Computed values

Formula	Space group	Case	Method	Remark	Result
a free-standing (110) film of 10 cation layers cut from rock salt (Fm-3m) MgO	-	2×2 cell, with 5 H2O taken up on each face per 50 Å² cell	r2SCAN+rVV10	this method missed its lab check	surface energy (mean of both faces, relative to the crystal and free H2O at 0 K) -0.68 J/m2; energy change from the bare film (per H2O taken up, negative if favorable) -2.095 eV
RhSi	Pnma	(102) surface, outer planes as cut: Rh/Si/RhSi/Si at depths of 0.0/0.1/0.5/0.8 Å, axes: 5.6 × 3.1 × 6.4 Å	RPBE//rev-vdW-DF2	not checked against measurements	surface energy 2.07 J/m2
free-standing (100) film of 2 cation layers cut from body-centred tetragonal (P42/mnm) GaN	-	5.5 x 5.5 x 3.2 Å reference cell for hkl, uncovered surfaces	r2SCAN+rVV10	not checked against measurements	surface energy (mean of both faces) 1.35 J/m2; energy relative to the bulk wurtzite (P63mc) phase 858.2 meV per cation; energy of the crystal that it was cut from relative to the bulk wurtzite (P63mc) phase 125.9 meV per cation; magnitude of the difference between its faces' vacuum levels 0.00 eV
a free-standing (110) film of 6 cation layers cut from tetragonal (P42/nmc) Hf0.5Zr0.5O2	-	indexed on a 3.6 × 3.6 × 5.2 Å cell, Hf and Zr in alternate planes, with 2 H2O taken up on each face per 26 Å² cell	HSE06 on r2SCAN+rVV10 geometries	the same calculation in r2SCAN+rVV10 missed its lab check; it may have no barrier to the lower form; only metastable	surface energy (mean of both faces, relative to the crystal and free H2O at 0 K) -0.13 J/m2; energy change from the bare film (per H2O taken up, negative if favorable) -1.588 eV
a free-standing (011) film of 16 cation layers cut from monoclinic (P21/c) HfO2	-	bare	LDA on r2SCAN+rVV10 geometries	not checked against measurements	surface energy (mean of both faces) 1.83 J/m2; energy relative to the bulk monoclinic (P21/c) phase 266.4 meV per cation; magnitude of the difference between its faces' vacuum levels 0.01 eV
a free-standing (001) film of 10 cation layers cut from rutile (P42/mnm) TiO2	-	2×2 cell, with 4 H2O taken up on each face per 84 Å² cell	PBEsol on r2SCAN+rVV10 geometries	the same calculation in r2SCAN+rVV10 missed its lab check	surface energy (mean of both faces, relative to the crystal and free H2O at 0 K) 0.29 J/m2; energy change from the bare film (per H2O taken up, negative if favorable) -1.347 eV
tetragonal WSi<sub>2</sub>(101)	#139	outer planes as cut: Si/Si/W/Si at depths of 0.0/1.0/2.0/3.0 Å, axes: 3.2 × 3.2 × 7.9 Å	optB88-vdW//rev-vdW-DF2	not checked against measurements	surface energy (at mid-range chemical potentials) 2.52 J/m2
unsupported (010) thin film of β-phase (C2/m) Ga<sub>2</sub>O<sub>3</sub> with a thickness of 10 cation layers	-	hkl in the 12.2 × 3.0 × 5.8 Å cell setting, 2 H<sub>2</sub>O/69 Å² adsorbed on each face	PBEsol on r2SCAN+rVV10 geometries	the same calculation in r2SCAN+rVV10 missed its lab check	surface energy (mean of both faces, relative to the crystal and free H2O at 0 K) 0.58 J/m2; energy change from the bare film (per H2O taken up, negative if favorable) -1.688 eV
m-ZrO<sub>2</sub> (100) slab in vacuum (P21/c, 12 cation layers)	-	before adsorption	PBEsol on r2SCAN+rVV10 geometries	not checked against measurements	surface energy (mean of both faces) 1.60 J/m2; energy relative to the bulk monoclinic (P21/c) phase 229.9 meV per cation; magnitude of the difference between its faces' vacuum levels 0.02 eV
a free-standing (110) film of 4 cation layers cut from rutile (P42/mnm) GeO2	-	at -2% biaxial strain, bare	one-shot HSE06 on r2SCAN+rVV10 orbitals and geometries	not checked against measurements	surface energy (mean of both faces, relative to the equally strained crystal) 0.98 J/m2; energy relative to the bulk rutile (P42/mnm) phase without strain 306.1 meV per cation; energy of the equally strained crystal that it was cut from relative to the bulk rutile (P42/mnm) phase without strain 42.8 meV per cation
PtAl2	Fm-3m	(211) surface	rev-vdW-DF2	not checked against measurements; the surface reconstructs far from this termination	surface energy 1.51 J/m2
hexagonal NbSi<sub>2</sub>(10-12)	#181	outer planes as cut: NbSi/Si/Si/Si at depths of 0.0/0.4/0.8/0.9 Å	rev-vdW-DF2	not checked against measurements; the surface reconstructs far from this termination	surface energy (at mid-range chemical potentials) 2.50 J/m2; surface energy (Si-poor limit) 2.55 J/m2; surface energy (Si-rich limit) 2.44 J/m2